DFT results

AlCl3(ad) → AlCl2(ad) + Cl(ad) on Al/Rh-terminated RhAl(110) precovered with 15.8 × 10¹⁴ Rh atoms/cm², slab cell with a surface area of 1.01 nm² by harmonic transition-state theory on RPBE//rev-vdW-DF2 (remark: may be too fast, as any rise to the separated fragments isn't counted) -> log10 of the reactive sticking probability at 300 °C 0.0
(100)-oriented BP surface (F-43m, no. 216), 18.1 Å slab cleaved between layers 1.13 Å apart to expose P and B on opposite faces, positions optimized in the 1×1 cell, boron lying 1.12 Å below the highest atom of the phosphorus face by r2SCAN (remark: may depend on the slab's thickness) -> outward displacement from the ideal bulk position -0.01 Å, magnitude of the lateral shift from the unrelaxed bulk position 0.00 Å, QTAIM atomic charge 0.54 e, minimum B-P distance 1.96 Å
amorphous In-Ga oxide (In:Ga = 2:1), O atom (bonded to 1 In and 3 Ga at 1.90 to 2.19 Å), defect-free, quenched sample 7 by LAK on r2SCAN geometries (remark: such values missed their lab check; a learned potential made the glass) -> ¹⁷O quadrupole coupling constant (C_Q) 1.90 MHz
Ru(0001), with a quarter layer of O in hcp hollows (2×2), reaction Ti(NMe2)4 → Ti(NMe2)3* + NMe2* (dissociative adsorption), 1.01 nm² cell by rev-vdW-DF2//r2SCAN+rVV10 (remark: r2SCAN+rVV10 missed its lab check on barriers; a higher saddle may lie on the way; crowded by its periodic images; other bonds change too; the saddle covers only a later part of the step; the saddle covers only part of the step) -> ΔE‡_rev 0.17 eV
bare cubic TaN(100), distorted, C atom (bonded to H and 2 C, and to Ta of the surface; C-C 1.47 to 1.57 Å, C-surface Ta 2.28 Å) of intact adsorbed MgCp2, coverage 0.65 per nm² by RPBE ΔSCF on r2SCAN+rVV10 geometries (remark: not checked against measurements; the thin slab distorts; the surface is metastable, as it has a lower form; partly dissociated, with a bond stretched by over 18%; the slab is probably too thin, so it may be 0.4 eV off) -> core-level C 1s binding-energy shift (relative to C bonded to H, 2 C and Mg in gaseous MgCp2, after adding the adsorbate-free surface's work function) -2.72 eV
CH3CH2CH3* dissociation to CH3CH2CH2* + H* at the (100) surface of rhodium by harmonic transition-state theory on rev-vdW-DF2 (remark: this method missed its lab check on barriers) -> decadic logarithm of the forward rate coefficient in s⁻¹ at 200 °C 8.6, decadic logarithm of the forward rate coefficient in s⁻¹ at 300 °C 9.2, decadic logarithm of the forward rate coefficient in s⁻¹ at 400 °C 9.6, log10 of the reverse reaction rate per site in s⁻¹ at unit coverages and 300 °C 8.2, log10 of the reactive sticking probability at 300 °C -2.2
one additional F atom incorporated in an amorphous Ru50Ta50 matrix, averaged over the simulated samples, no tunneling contribution by PBEsol + harmonic transition-state theory on rescaled r2SCAN geometries and vibrations (remark: not checked against measurements; a saddle's energy may be too low, if the glass itself settled; for H in metallic glasses such barriers are mostly above the measured ones; a learned potential made the glass; may be off by several orders of magnitude) -> decimal logarithm of diffusivity D in m²·s⁻¹ at T = 25 °C -35.4, decimal logarithm of diffusivity D in m²·s⁻¹ at T = 100 °C -29.6
low-density amorphous SiO2, reaction Si-O + NH3 → Si-NH2 + H-O of one molecule with one Si-O bond, for one representative 1.61 Å Si–O bond, attacked Si coordinated by 4 O, leaving O by 2 Si, Si–O–Si angle 146° by r2SCAN on r2SCAN+rVV10 geometries (remark: barely checked against measurements; the glass is a bond-switching model; probably about 0.2 eV too low, to judge by coupled cluster on molecules; the starting state may be no true minimum) -> E_a (from the molecule's lowest state next to the bond) 2.15 eV
amorphous HfO2 with 6.7 OH per nm², Si atom (in SiH3; bonded to 3 H, and to O of the surface) of reacted SiH3Cl (split into SiH3 (on O) and Cl (on Hf)), coverage 0.84 per nm² by r2SCAN ΔSCF on r2SCAN+rVV10 geometries (remark: not checked against measurements; one small patch, and a learned potential made the glass; other products may be lower) -> Si 2p3/2 binding energy shift relative to Si bonded to 3 H and Cl in gas-phase SiH3Cl -2.21 eV, ΔE_i of the Si 2p3/2 level w.r.t. Si bonded to 3 H and Cl in gaseous SiH3Cl -1.21 eV, relaxation part of the Si 2p3/2 core-level binding-energy shift relative to Si with 3 H and Cl neighbors in isolated gas-phase SiH3Cl -1.00 eV
hexagonal GaN, defect pair of Li incorporated on the Ga sublattice and Sc incorporated on the Ga sublattice (Li_Ga–Sc_Ga), defect charge of -2 by r2SCAN -> QTAIM charge of a single Ga atom 3.9 Å away from the defect centre 1.60 e, average net Bader charge of 2 gallium atoms at a distance of 4.1 Å from the defect centre 1.61 e, average net Bader charge of 2 gallium atoms at a distance of 4.5 Å from the defect centre 1.60 e
amorphous In-Ga-Zn oxide (In:Ga:Zn = 1:1:2), O atom (bonded to 2 In and 2 Zn; 3.86 Å from the defect) at interstitial H (charge -1; as a hydroxyl; nearest metals Zn at 2.4 Å, Zn at 2.5 Å, Zn at 2.6 Å, Zn at 2.7 Å and In at 2.8 Å) by r2SCAN (remark: not checked against measurements; a learned potential made the glass; it may ionize in a larger cell; metals trap two of the electrons, and in HSE06 such forms are almost never as stable as charge +1; without the cell's charged background, about 0.2 eV higher per unit of positive charge; with the core hole its sign may differ) -> initial-state chemical shift of the O 1s binding energy from its mean in the defect-free film 0.16 eV, O 1s binding energy shift in the initial-state approximation, relative to the same atom without the defect 0.04 eV
BaZrO3 in the perovskite structure with 1 Zn and 2 La substituting for Zr and Ba, respectively, per 8 f.u., lowest-energy configuration found, zero stress, space group P1, pseudocubic axes with a ≤ b ≤ c by PBEsol (remark: not checked against measurements; the cell is polar, so this may be a frozen ferroelectric's response; includes local shifts around the defects) -> polarization P from ionic displacements and formal charges 7.9 μC/cm2
β-Si3N4(0001) slab terminated by 6.0 NH2 and 6.0 NH per square nanometer of surface, surface N atom (bonded to 2 H and Si, and to Zr of the adsorbate; 0.1 Å above the adsorbate-free surface's top heavy atom) beside the adsorbed product of the step N-Zr(NEtMe)3* + NH3 → N-Zr(NH2)(NEtMe)2* + HNEtMe (earlier: Zr(NEtMe)4 binds at N-H and loses NEtMe as HNEtMe), coverage = 0.67/nm2 by PBEsol ΔSCF on r2SCAN+rVV10 geometries (remark: its lab check passed, but had no case like this; the product may have lower forms) -> N 1s BE (vs. E_vac of the adsorbate-free surface, one-point calibration to experiment) 402.51 eV, XPS chemical shift of N 1s from the substrate component 1.96 eV
water-phase oxidation of Si-Si in the silicon model cluster Si(SiH3)3-SiH3 by H2O2 with the F⁻ anion, multi-step oxidation pathway, 3 extra explicit waters, 1 mol L⁻¹ pre-associated etchant by LC-ωPBE-D3(BJ)/SMD//B3LYP-D4 (remark: this method missed its lab check; no saddle was found, so a constrained structure stands in for it) -> ΔG(TS1) vs. separated reactants (Si-F forms, Si-Si breaks, 25 °C) 85.3 kJ/mol
reactant complex of the gas-phase abstraction Si(CH3)3(N(CH3)2) + Br → Si(CH3)3(N(CH2)(CH3)) + HBr, in the doublet electronic state by ωB97M-V//ωB97X-D3(BJ) (remark: not checked against measurements) -> enthalpy change from the free reactants at 298 K -61.8 kJ/mol
4H-SiC, defect pair of B incorporated on the Si sublattice and vanadium incorporated on the Si sublattice, 4H polytype, charge -1, spin 1/2, on the hexagonal site of Si and the quasi-cubic site of Si, about C1 symmetry, nucleus: Si with 4 C at 1.88 to 1.90 Å, 3.01 Å from the atom with the most spin by HSE06 -> Voronoi atomic spin population ρ 0.005 electrons, s-projected spin magnetization within the atom's PAW sphere 0.002 electrons, integrated p spin density inside the atomic PAW sphere 0.003 electrons